DFT results

[DFT-r2SCAN] TaRuP (Pnma), Ir_Ru, 1 of 8 replaced: energy of substitution = 0.24 eV
[r2SCAN+D3(BJ)-ATM] Cd6SSe2Te3 (Cm), Hg substituting for Cd (site 5 of 6), 1 in 18 (remark: doubtful: it includes the strain energy of another functional's geometry): energy of substitution = 1.09 eV
[DFT-PBEsol] Rh4Zn2SnSi (P4/mmm), Bi_Sn, 1 of 4 replaced: energy of substitution = 1.67 eV
[SevenNet-0 (machine-learned potential)] SrRuIr2Ga4 (R-3m), Ca_Sr, 1 of 4 replaced: energy of substitution = -0.11 eV
[DFT-PBEsol] MnCo3Ga4 (P4/mmm), Ir_Co (8-fold site), 1 of 12 replaced: energy of substitution = 0.06 eV
[DFT-r2SCAN] Cd2SnO4 (Pbam), Si_O (5-fold site), 1 of 16 replaced: energy of substitution = 7.16 eV
[r2SCAN+rVV10] Rb3CrO8 (I-42m), Mo substituting for Cr, 1 in 4 (remark: doubtful: it includes the strain energy of another functional's geometry): energy of substitution = -0.17 eV
[DFT-HSE06] Ca3Cu4Ga4 (I-43m), Pt_Cu, 1 of 16 replaced: energy of substitution = -1.74 eV
[DFT-r2SCAN] α2-Ti3Al, Mo_Ti, 1 of 18 replaced: energy of substitution = 0.17 eV
[DFT-r2SCAN] La4RhGa3 (Pmm2), Sc substituting for La (next to 7 Ga), 1 in 16: energy of substitution = 0.38 eV
[rVV10] cinnabar-type HgTe, As_Hg, 1 of 12 replaced (remark: doubtful: it includes the strain energy of another functional's geometry): energy of substitution = 0.77 eV
[rMS-RPBEl] D022 NbAl3, Sb_Al (site 1 of 2), 1 of 27 replaced (remark: doubtful: it includes the strain energy of another functional's geometry): energy of substitution = 1.86 eV
[PET-OMat-S (machine-learned potential)] Ta2Ge (Pnma), Si_Ge, 1 of 8 replaced: energy of substitution = -0.60 eV
[optB86b-vdW] triclinic CaGe2O5, Si_O (site 1 of 5), 1 of 20 replaced (remark: doubtful: it includes the strain energy of another functional's geometry): energy of substitution = 5.38 eV
[mBEEF] C40 WSi2, Ti_Si, 1 of 18 replaced (remark: doubtful: it includes the strain energy of another functional's geometry): energy of substitution = 0.12 eV
[DFT-PBEsol] cubic ReO3, P_O, 1 of 24 replaced (remark: doubtful): energy of substitution = 4.80 eV